Computed values

Compound; System; Method; Remark; Result
nitrogen substituting for oxygen in amorphous indium gallium oxide with In:Ga = 1:1; replacing O that was bonded to Ga at 1.89, 1.92 and 2.20 Å and In at 2.16 Å, Fermi energy at the conduction band edge, with respect to ½N2 and ½O2; HSE06 (relaxed in HSE06); "a learned potential made the glass; not checked against measurements, and a related check on crystals missed; one site in one model"; "energy required to form the defect in charge state 0 4.97 eV; energy required to form the defect in charge state -1 3.81 eV"
HfO2 on InP(001) with In termination; "O atom (bonded to 2 Hf at 2.02 to 2.27 Å and 1 In at 2.17 Å; 1.6 Å into the amorphous HfO2 from the interface) in a stack"; HSE06; one small model of the interface; ground-state IAO charge of O -0.81 e
heavily boron-doped germanium (Fd-3m, 3.12% of sites substituted, 1.4×10²¹ cm⁻³); periodic arrangement of neutral dopant atoms, undoped bulk r2SCAN cell dimensions, without spin-orbit coupling, E_CBM evaluated at L; LAK on r2SCAN geometries; not checked against measurements; depth of the Fermi level below the VBM (pristine host, same hole density, compensating jellium) 0.484 eV
EtOH adsorbed on Si(111), with one H on each top Si atom; non-dissociative adsorption, θ = 0.87 nm⁻²; r2SCAN+rVV10; -; "surface distortion energy 0.01 eV; E_def(adsorbate) 0.00 eV; adsorbate-slab interaction energy, excluding deformation energies -0.23 eV; nonlocal dispersion component of E_ads -0.15 eV"
amorphous In-Ga-Zn-O (In:Ga:Zn = 3:1:1); "O atom (bonded to 3 In and 1 Zn; 3.04 Å from the defect) at an O vacancy (charge 0; the missing O was bonded to 2 In and 1 Zn; nearest metals In at 1.3 Å, In at 2.2 Å, Zn at 2.8 Å, Ga at 3.2 Å and In at 3.5 Å)"; LAK on r2SCAN geometries; "such values missed their lab check; a learned potential made the glass; includes a lasting rearrangement of the glass"; ¹⁷O NMR quadrupolar coupling parameter C_Q -2.26 MHz
the reaction CH3CH(CH2)NC(CH3)NCH(CH3)CH3* → CH3CH(CH3)NC(CH3)N* + CH3CHCH2* on Al/Ni-terminated NiAl(110); -; harmonic transition-state theory on RPBE//rev-vdW-DF2; -; "log10 k_fwd (s⁻¹) at 200 °C 3.7; log10 k_fwd (s⁻¹) at 300 °C 5.4; log10 k_fwd (s⁻¹) at 400 °C 6.7; log10 k_b (s⁻¹ per site, unit coverages) at 300 °C 0.5"
the gas-phase dissociation SnMe3(NSi2H6)⁻ → SnMe3⁻ + NSi2H6; -; ωB97M-V//ωB97X-D3(BJ); "not checked against measurements; the ion is at best metastable"; energy change on dissociation at 0 K 2.19 eV
initially bare diamond(100), with symmetric dimers (2×1), after adsorbing 15.8 H per nm²; 1.01 nm² cell; r2SCAN+rVV10; r2SCAN+rVV10's magnetism here may be an artefact; "initial-state mean Bader charge of the surface carbon atoms that go on to bond 1 added H -0.04 e; post-modification mean Bader charge of surface C bound to 1 added H 0.01 e; average initial length of the C–C back bonds left unbroken by the modification, for surface C atoms that bond to 1 added H 1.469 Å; avg. C-C back bond length, modified surface, intact bonds, surface C with 1 added H 1.566 Å"